HSE06 gives the (11-20) facet of Mo3MnGa2C2 (molybdenum manganese gallium carbide) (space group P3m1, #156) (film thickness 7.5 Å) an electronic DOS in a window of about ±0.2 eV centered on the Fermi energy of 0.287 states/eV per atom, a spin polarization near the Fermi level of 21.10 % and a largest on-site spin moment of 3.659 μ_B. HISS gives the (11-20) surface of CaLaAsSe (space group R3m) (12.8 Å film) an E_vac − E_VBM of 4.32 eV. optPBE-vdW predicts that In5Ga3TeSe7 (space group Pm, #6) has a computed maximum gap around the Fermi energy of 0.277 eV and a computed energy separation between the highest filled and lowest empty states of 0.277 eV. PBE0 gives neutral V_Ga (site 2 of 2) in GaBP2 (space group P3m1, #156) (periodic cell with 32 atoms) (remark: doubtful: the step to a band edge, which was taken from another method's bands, may not hold here) a computed energy separation between the highest filled and lowest empty states of 0.000 eV. SCAN+rVV10 gives As_Se in RbFeSe2 (rubidium iron selenide) (space group C2/c, #15) (sublattice concentration 1/16) (remark: doubtful: it includes the strain energy of another functional's geometry) a substitution energy of 1.89 eV. PBEsol gives TiRuFeGe (titanium ruthenium iron germanide) (space group F-43m, #216) an E_form of -0.61 eV per atom. r2SCAN+D3(BJ) predicts that neutral V_Al (site 2 of 4) in Sc2GaAl5N8 (scandium gallium aluminum nitride) (space group Cm, #8) (64-site supercell, all Δμ = 0 relative to the elemental phases) has an energy of formation of 9.83 eV. PBEsol predicts that Ti_Cr in CrGaAl2 intermetallic (space group I4/mmm, #139) (sublattice concentration 1/8) has an electronic DOS in a window of about ±0.4 eV centered on the Fermi energy of 0.424 states/eV per atom, a spin polarization near the Fermi level of 1.94 % and a largest on-site spin moment of 1.689 μ_B. PET-MAD-S 1.6 (machine-learned potential) predicts that the (10-10) facet of Ga2AlAs3 (gallium aluminum arsenide) (space group P31m, #157) (film thickness 12.0 Å) has an E_surf of 0.69 J m⁻². PBEsol predicts that Mg7PTe8 (space group Fmm2, #42) (dopants close together) has a pair interaction energy E_int (negative values indicate attraction) of -1.153 eV. r2SCAN+SOC predicts that MgLaCu2Al intermetallic (space group I-4m2, #119) has an atomic volume of 19.8 Å3/atom. HSE06 predicts that the (10-11) surface of AgAsO3 (space group R-3) (12.4 Å film) has an electron affinity of 4.99 eV. TASK gives the (10-10) facet of MgCd2Se3 (magnesium cadmium selenide) (space group P-3m1, #164) (film thickness 13.7 Å) a computed energy gap of 1.55 eV. PBEsol gives Bi_Si in gamma-Nb5Si3 (sublattice concentration 1/12) an electronic DOS in a window of about ±0.4 eV centered on the Fermi energy of 0.624 states/eV per atom. SevenNet-l3i5 (machine-learned potential) predicts that Li2MgCoN2 (lithium magnesium cobalt nitride) (space group R3m, #160) (remark: not the ground state) has an incompressibility of 96 GPa. TPSS gives Hf3Zr4TaN8 (hafnium zirconium tantalum nitride) (space group P3m1, #156) an electronic DOS in a window of about ±0.4 eV centered on the Fermi energy of 0.277 states/eV per atom. SOGGA gives S_As in B4PAsSb2 (space group Pmm2, #25) (sublattice concentration 1/8) (remark: doubtful: it includes the strain energy of another functional's geometry) a substitution energy of 0.77 eV. vdW-DF2 predicts that P substituting for C (site 1 of 3) in Y4C5 (space group Pbam) (1 in 20) (remark: doubtful: it includes the strain energy of another functional's geometry) has a substitution energy of -1.33 eV. r2SCAN gives a neutral Au-on-Cu antisite in Pd5Au2Cu (space group Pbam) (32-atom cell) an electronic DOS in a window of about ±0.4 eV centered on the Fermi energy of 0.990 states/eV per atom. r2SCAN predicts that neutral Ga_i in NaBaGaF6 (sodium barium gallium fluoride) (space group P312, #149) (periodic cell with 27 atoms) has a total spin magnetic moment of the cell of 1 μ_B and a largest on-site spin moment of 0.133 μ_B. r2SCAN+SOC gives neutral Al_Ga in Ti2Rh2Ni2GaAl (space group P-4m2, #115) (periodic cell with 32 atoms) an electronic DOS in a window of about ±0.4 eV centered on the Fermi energy of 0.797 states/eV per atom. PET-OMat-S (machine-learned potential) gives a neutral Cd-on-Hg antisite (site 2 of 2) in CdHg2Zn3Te6 (space group Cm) (36-atom cell, from the pure elements) an energy of formation of -0.62 eV. HSE06 gives the (100) facet of CsBi2F7 (cesium bismuth fluoride) (space group Cmmm, #65) (film thickness 7.3 Å) an E_surf of 0.22 J m⁻². MGGAC gives MnNi5AlGa (space group Fmm2) a net spin moment of 0.71 μB/atom.